Compound  Symmetry  Case  Method  Result
AlCu2Mo  P4/mmm  -  r2SCAN meta-GGA  minimum optical phonon frequency ω_min at the Γ point (imaginary modes negative) 150.5 cm⁻¹
Cu5Ni  Cmmm  pressurized to 10 GPa  HISS  calculated energy band gap 0.0 eV
BiAg4Au5  P3m1  -  HISS  density of states within about 0.2 eV of the Fermi energy 0.221 states/eV per atom
Ga4InHgTe8  P-42m  -  PET-MAD-S 1.6 (machine-learned potential)  minimum optical phonon frequency ω_min at the Γ point (imaginary modes negative) 32.62 cm⁻¹
Zr3RhFe2Al3  P-62m  -  r2SCAN meta-GGA  formation enthalpy -0.5 eV atom⁻¹
LaGeTaO6  P42nm  -  DFT (PBEsol)  formation enthalpy -2.6 eV atom⁻¹
HfBa2GeO6  P4/mmm  -  DFT (PBEsol)  calculated lowest direct bandgap 3.071 eV
MgP2O6  P-31m  -  HSE12  calculated lowest direct bandgap 9.398 eV